Calculated properties

At the DD-r²SCAN level, a nearest-neighbor N_O–Mg_Hf pair in m-hafnium oxide (lowest-energy structure taken separately for each charge) (remark: not checked against measurements) shows a relaxation volume (charge state +2, electron reservoir at the VBM) of 3.8 Å3 and a trace of the relaxation volume tensor for q = +2, E_F at the CBM of 6.3 Å3.

According to DD-r²SCAN, the Ge_Al defect in corundum (alumina) (lowest-energy structure taken separately for each charge) (remark: not checked against measurements) has a relaxation volume (charge state -1, electron reservoir at the VBM) of 12.1 Å3, a trace of the relaxation volume tensor for q = -1, E_F at the CBM of 4.1 Å3, a rate of change of the formation energy with equibiaxial tensile strain in (001), charge -1, Fermi level at the top of the valence band of -509 meV/% and a linear coefficient of E_f(ε) for uniaxial stress in the [100] direction, ε > 0 in tension, charge state -1, ε_F at the VBM of -180 meV/%.

At the r²SCAN level, the H_i defect in low quartz (silica) (lowest-energy structure taken separately for each charge) (remark: not checked against measurements) shows a relaxation volume (charge state +1, electron reservoir at the VBM) of -1.1 Å3, a trace of the relaxation volume tensor for q = +1, E_F at the CBM of 13.9 Å3, a rate of change of the formation energy with equibiaxial tensile strain in (001), charge +1, Fermi level at the top of the valence band of 11 meV/%, a dE_f/dε for uniaxial stress ∥ [100] (ε > 0 in tension, q = +1, E_F = E_VBM, min. over orientations) of -8 meV/% and a max ∂E_form/∂ε for [100] uniaxial stress, tension positive, maximum taken over orientations, charge state q = +1, ε_F = VBM of 11 meV/%.

At the DD-r²SCAN level, the B_Si defect in sinoite (disilicon dinitride oxide) (lowest-energy structure taken separately for each charge) (remark: not checked against measurements) shows a V_rel (q = 0) of -8.5 Å3.

At the HSE level, B on Ga's site next to interstitial N in wurtzite GaN (space group P63mc) (in its lowest form at each charge) (remark: not checked against measurements) shows a V_rel (q = 0) of -1.7 Å3, a biaxial strain coefficient of the formation energy, (001) plane, tensile strain positive, charge state q = 0 of -46 meV/%, a rate of change of the formation energy with uniaxial-stress tensile strain along [100], q = 0, lowest value over orientations of -70 meV/% and a highest slope of formation energy vs. tensile strain among defect orientations, uniaxial stress along [100], charge 0 of 92 meV/%.

At the HSE level, a nearest-neighbor Na_i–B_Si pair in Si (silicon) (lowest-energy structure taken separately for each charge) shows a V_rel (q = 0) of -2.4 Å3, a biaxial strain coefficient of the formation energy, (001) plane, tensile strain positive, charge state q = 0 of 18 meV/%, a rate of change of the formation energy with uniaxial-stress tensile strain along [110], q = 0, lowest value over orientations of 0 meV/% and a highest slope of formation energy vs. tensile strain among defect orientations, uniaxial stress along [110], charge 0 of 17 meV/%.

According to RPBE, a nearest-neighbor V_Co–Mg_Co pair in CaF2-type cobalt disilicide (in the energetically most favorable arrangement on its migration route) (remark: not checked against measurements) has a relaxation volume of 9.6 Å3.

According to HSE, a nearest-neighbor H_i–Mg_Al pair in AlN (aluminum nitride) (lowest-energy structure taken separately for each charge) (remark: not checked against measurements) has a relaxation volume (charge state +1, electron reservoir at the VBM) of 7.4 Å3, a trace of the relaxation volume tensor for q = +1, E_F at the CBM of 14.4 Å3, a rate of change of the formation energy with equibiaxial tensile strain in (001), charge +1, Fermi level at the top of the valence band of -95 meV/%, a dE_f/dε for uniaxial stress ∥ [100] (ε > 0 in tension, q = +1, E_F = E_VBM, min. over orientations) of -59 meV/% and a max ∂E_form/∂ε for [100] uniaxial stress, tension positive, maximum taken over orientations, charge state q = +1, ε_F = VBM of -21 meV/%.

At the HSE level, the Cr_Si defect in 3C-silicon carbide (space group F-43m) (lowest-energy structure taken separately for each charge) (remark: not checked against measurements) shows a V_rel (q = 0) of 2.8 Å3, a biaxial strain coefficient of the formation energy, (001) plane, tensile strain positive, charge state q = 0 of -55 meV/% and a dE_f/dε (uniaxial stress ∥ [110], tensile ε > 0, q = 0) of -29 meV/%.

According to r²SCAN, the Co_Mo defect in cubic Mo3Al intermetallic (space group Pm-3n) (remark: it's magnetic in only some functionals) has an Ω_rel (supercell size: 216 sites) of -3.6 Å3, a distance from the point-defect atom to the closest molybdenum atom of 2.48 angstrom, a Bader charge of the Co defect atom of -0.51 e and an on-site magnetic moment of the Co point defect, component along the net moment of the supercell of 1.45 Bohr magnetons.

According to HSE, the C_i defect in beta-gallium oxide (in the energetically most favorable arrangement on its migration route) (remark: not checked against measurements) has a V_rel (q = 0) of 13.3 Å3.

According to r²SCAN, interstitial S diffusion in tetragonal CuAl2 (copper dialuminide) (space group I4/mcm) (highest saddle point for 3D diffusion, S coordinated by 4 Al and 2 Cu, host Al displaced from lattice sites) (remark: rough, from a coarse k-mesh) has a relaxation volume of 26.0 Å3.

At the r²SCAN level, a nearest-neighbor V_O–Al_Hf pair in monoclinic HfZrO4 (HZO) (space group Pc) (ordered alloy, lowest-energy configuration for each charge state) (remark: not checked against measurements) shows a V_rel (q = 0) of -7.1 Å3.

According to HSE, a nearest-neighbor H_i–H_i pair in zircon-type ZrSiO4 (lowest-energy structure taken separately for each charge) (remark: the pair may not be bound; not checked against measurements) has a relaxation volume (charge state -2, electron reservoir at the VBM) of 7.1 Å3, a trace of the relaxation volume tensor for q = -2, E_F at the CBM of -1.7 Å3, a rate of change of the formation energy with equibiaxial tensile strain in (001), charge -2, Fermi level at the top of the valence band of -98 meV/%, a dE_f/dε for uniaxial stress ∥ [100] (ε > 0 in tension, q = -2, E_F = E_VBM, min. over orientations) of -74 meV/% and a max ∂E_form/∂ε for [100] uniaxial stress, tension positive, maximum taken over orientations, charge state q = -2, ε_F = VBM of -20 meV/%.

At the DD-r²SCAN level, a vacancy of C next to a vacancy of C in C (space group Fd-3m) (in its lowest form at each charge) shows a relaxation volume (charge state -2, electron reservoir at the VBM) of -0.1 Å3, a trace of the relaxation volume tensor for q = -2, E_F at the CBM of -1.8 Å3, a rate of change of the formation energy with equibiaxial tensile strain in (001), charge -2, Fermi level at the top of the valence band of 4 meV/%, a dE_f/dε for uniaxial stress ∥ [110] (ε > 0 in tension, q = -2, E_F = E_VBM, min. over orientations) of -9 meV/% and a max ∂E_form/∂ε for [110] uniaxial stress, tension positive, maximum taken over orientations, charge state q = -2, ε_F = VBM of 13 meV/%.

At the r²SCAN level, the Y_Zr defect in monoclinic zirconia (lowest-energy structure taken separately for each charge) (remark: not checked against measurements) shows a relaxation volume (charge state -1, electron reservoir at the VBM) of 7.1 Å3, a trace of the relaxation volume tensor for q = -1, E_F at the CBM of 7.0 Å3, a rate of change of the formation energy with equibiaxial tensile strain in (001), charge -1, Fermi level at the top of the valence band of -140 meV/% and a linear coefficient of E_f(ε) for uniaxial stress in the [100] direction, ε > 0 in tension, charge state -1, ε_F at the VBM of -71 meV/%.